First-principles data

monoclinic AlIn₃P₂As₂ (Pm) by PBE => energy relative to the composition-weighted average of In₂PAs and Al₂PAs in their Pmn21 forms 8.036 meV per atom